Simulation summary

r2SCAN+rVV10 run on TlPaS3 [R-3] finished: atomic volume = 29.6 Å3/atom
r²SCAN run on trigonal AgAuTa2S4 [P-3m1, no. 164] finished: λ_dip (reflectance) = 440 nm, reflectivity at the dip = 24 %